First-principles data

At the r²SCAN+rVV10 level, HgCd2BeTe4 (No. 4) shows a formation energy per atom of -0.39 eV per atom.
According to r²SCAN+U, Ba2Ni2O5 (R32) has a formation energy per atom of -1.81 eV per atom.
At the DFT (r2SCAN) level, strontium thioaluminate (No. 82) shows a formation energy per atom of -1.64 eV per atom.
At the DFT (r2SCAN) level, HfV3Al12 (No. 136) shows a formation energy per atom of -0.34 eV per atom.